First-principles data

## substrate-free Hf₀.₅Zr₀.₅O₂ film 6 cation layers thick, cut parallel to the (1̄11) plane of the monoclinic P21/c crystal, Hf and Zr in alternate planes, with 2 H2O taken up on each face, doped with 1 Ge for Hf per 44 Å² cell, dopants in the middle layers
r2SCAN on r2SCAN+rVV10 geometries results
remark: not checked against measurements
solution energy E_sol of Ge from rutile-type GeO₂, with release of monoclinic HfO₂: 1.124 eV per Ge